Within r2SCAN with HSE06 band edges, N on O's site in La2TiO5 (Pnma) (site 4c at 0.26 0.25 0.38) is found to have a (3+/2+) charge transition level above the VBM of 1.54 eV, a (3+/2+) charge transition level below the CBM of 3.58 eV, a (0/1-) charge transition level above the VBM of 2.04 eV and a (0/1-) charge transition level below the CBM of 3.08 eV.